Formula & Space group & Functional & Remark & Mixing energy relative to Se and S in the P3221 structure [meV per atom] \\
\hline
monoclinic SSe2 & C2, monoclinic & PET-OMat-S+D3(BJ) (machine-learned potential) & doubtful: the cell and its end members may not have kept one structure & 25.90 \\
monoclinic S2Se & C2, monoclinic & PBE+D3(BJ) & doubtful: the cell and its end members may not have kept one structure & 27.39 \\
monoclinic S5Se & C2, monoclinic & DFT-LDA & doubtful: the cell and its end members may not have kept one structure & 14.16 \\